Compound; Case; Theory; Remark; Result
amorphous InGaO_x (In/Ga = 1/2); "Ga atom (bonded to 4 O; to 5 O without the defect; 3.98 Å from the defect) at an O vacancy (charge 0; the missing O was bonded to 1 In and 2 Ga; nearest metals Ga at 1.7 Å, In at 1.8 Å, Ga at 2.4 Å, Ga at 3.4 Å and Ga at 3.4 Å)"; LAK on r2SCAN geometries; "such values missed their lab check; a learned potential made the glass; it may ionize in a larger cell"; ⁷¹Ga C_Q -26.0 MHz
amorphous GaZnO_x (Ga/Zn = 2/1); "Ga atom (bonded to 4 O; 3.91 Å from the defect) at interstitial H (charge -1; as a hydroxyl; nearest metals Ga at 2.5 Å, Ga at 2.7 Å, Ga at 3.1 Å, Ga at 3.3 Å and Ga at 3.3 Å)"; HSE06 on r2SCAN geometries; "such values missed their lab check; a learned potential made the glass; metals trap two of the electrons; includes a lasting rearrangement of the glass"; ⁷¹Ga C_Q -14.1 MHz
amorphous InGaO_x (In/Ga = 1/5); "Ga atom (neighbours O at 1.85, 1.87 and 1.89 Å; H at 1.56 Å; nearest metal Ga at 3.05 Å; 1.56 Å from the defect) at an O vacancy holding one H (charge -1; as H on metal; the missing O was bonded to 1 In and 2 Ga; nearest metals Ga at 1.7 Å, In at 1.8 Å, Ga at 2.2 Å, Ga at 3.2 Å and Ga at 3.3 Å)"; r2SCAN; "such values missed their lab check; a learned potential made the glass; metals trap two of the electrons, and in HSE06 such forms are almost never as stable as charge +1"; "⁷¹Ga C_Q -22.5 MHz; quadrupole asymmetry parameter η 0.29"
amorphous 1:4:1 indium-gallium-zinc oxide; "Ga atom (bonded to 4 O; 3.32 Å from the defect) at an O vacancy (charge 0; the missing O was bonded to 2 Ga and 1 Zn; nearest metals Zn at 1.3 Å, Ga at 1.5 Å, Ga at 2.9 Å, Ga at 3.2 Å and Ga at 3.3 Å)"; HSE06 on r2SCAN geometries; "such values missed their lab check; a learned potential made the glass"; ⁷¹Ga C_Q -23.0 MHz
amorphous GaZnO_x (Ga/Zn = 1/1); Ga atom (bonded to 4 O at 1.83 to 1.90 Å), pristine, quenched model 5; LAK on r2SCAN geometries; "such values missed their lab check; a learned potential made the glass"; ⁷¹Ga C_Q -7.9 MHz
amorphous InGaO_x (In/Ga = 1/1); "Ga atom (bonded to 4 O; 3.72 Å from the defect) at an O vacancy holding one H (charge +1; as H on metal; the missing O was bonded to 1 In and 2 Ga; nearest metals Ga at 1.9 Å, Ga at 1.9 Å, In at 2.4 Å, In at 3.4 Å and Ga at 3.5 Å)"; LAK on r2SCAN geometries; "such values missed their lab check; a learned potential made the glass"; ⁷¹Ga C_Q 6.7 MHz
amorphous 2:3:1 indium-gallium-zinc oxide; "Ga atom (bonded to 4 O; 3.19 Å from the defect) at interstitial H (charge -1; as H on metal; nearest metals Ga at 1.9 Å, In at 1.9 Å, Ga at 3.0 Å, Ga at 3.2 Å and Ga at 3.3 Å)"; HSE06 on r2SCAN geometries; "such values missed their lab check; a learned potential made the glass; usually not the lowest form at this charge"; ⁷¹Ga C_Q 13.7 MHz
amorphous GaZnO_x (Ga/Zn = 5/1); "Ga atom (bonded to 5 O; 2.59 Å from the defect) at interstitial H (charge +1; as a hydroxyl; nearest metals Ga at 2.3 Å, Ga at 2.5 Å, Zn at 2.6 Å, Ga at 2.6 Å and Zn at 3.1 Å)"; HSE06 on r2SCAN geometries; "such values missed their lab check; a learned potential made the glass"; ⁷¹Ga C_Q -11.1 MHz
amorphous GaZnO_x (Ga/Zn = 1/5); "Ga atom (bonded to 4 O; 2.46 Å from the defect) at interstitial H (charge +1; as a hydroxyl; nearest metals Zn at 2.4 Å, Ga at 2.5 Å, Zn at 2.6 Å, Ga at 2.6 Å and Zn at 2.8 Å)"; HSE06 on r2SCAN geometries; "such values missed their lab check; a learned potential made the glass"; ⁷¹Ga C_Q 15.8 MHz
amorphous In-Ga-Zn oxide (In:Ga:Zn = 5:1:6); "Ga atom (bonded to 4 O; 3.39 Å from the defect) at interstitial H (charge +1; as a hydroxyl; nearest metals In at 2.6 Å, In at 2.7 Å, In at 2.7 Å, Zn at 2.9 Å and Ga at 2.9 Å)"; HSE06 on r2SCAN geometries; "such values missed their lab check; a learned potential made the glass; includes a lasting rearrangement of the glass"; ⁷¹Ga C_Q 10.9 MHz
amorphous In-Ga-Zn oxide (In:Ga:Zn = 1:1:2); "Ga atom (bonded to 4 O; 3.26 Å from the defect) at an O vacancy holding one H (charge -1; as H on metal; the missing O was bonded to 1 Ga and 2 Zn; nearest metals Zn at 1.6 Å, Ga at 1.7 Å, Zn at 2.1 Å, Zn at 3.2 Å and Ga at 3.3 Å)"; HSE06 on r2SCAN geometries; "such values missed their lab check; a learned potential made the glass; it may ionize in a larger cell; metals trap two of the electrons, and in HSE06 such forms are almost never as stable as charge +1; the sign means little, as η is near 1"; ⁷¹Ga C_Q 8.3 MHz
Ga2O3 with an amorphous structure; "Ga atom (bonded to 4 O; 3.60 Å from the defect) at an O vacancy (charge 0; the missing O was bonded to 3 Ga; nearest metals Ga at 1.6 Å, Ga at 1.8 Å, Ga at 2.1 Å, Ga at 3.1 Å and Ga at 3.3 Å)"; HSE06 on r2SCAN geometries; "such values missed their lab check; a learned potential made the glass"; ⁷¹Ga C_Q 21.6 MHz
amorphous InGaZnO4 cooled from the melt at 3 K/ps; Ga atom (bonded to 5 O at 1.85 to 2.03 Å) (the lower in coupling of 2 such), pristine, quenched model 6; r2SCAN with semicore states; "such values missed their lab check; a learned potential made the glass"; ⁷¹Ga C_Q -18.3 MHz
amorphous 1:2:1 indium-gallium-zinc oxide; Ga atom (bonded to 4 O at 1.81 to 1.89 Å), pristine, quenched model 6; r2SCAN with semicore states; "such values missed their lab check; a learned potential made the glass"; ⁷¹Ga C_Q 16.0 MHz
amorphous 2:1:2 indium-gallium-zinc oxide; "Ga atom (bonded to 4 O and 1 H; to 4 O without the defect; 1.86 Å from the defect) at an O vacancy with one H 2.9 Å away (charge -1; as H on metal; the missing O was bonded to 2 Ga and 1 Zn; the metals nearest to the vacant site are In at 2.1 Å, In at 2.1 Å, Zn at 2.2 Å, Zn at 3.3 Å and Ga at 3.4 Å)"; LAK on r2SCAN geometries; "such values missed their lab check; a learned potential made the glass; it may ionize in a larger cell; metals trap two of the electrons, and in HSE06 such forms are almost never as stable as charge +1; includes a lasting rearrangement of the glass"; ⁷¹Ga C_Q -20.8 MHz
amorphous 3:2:1 indium-gallium-zinc oxide; "Ga atom (bonded to 4 O; to 5 O without the defect; 2.07 Å from the defect) at an O vacancy (charge +2; the missing O was bonded to 1 In and 2 Ga; nearest metals Ga at 1.9 Å, Ga at 2.1 Å, In at 2.1 Å, In at 3.3 Å and Ga at 3.5 Å)"; r2SCAN; "such values missed their lab check; a learned potential made the glass; includes a lasting rearrangement of the glass"; "⁷¹Ga C_Q -17.5 MHz; quadrupole asymmetry parameter η 0.41"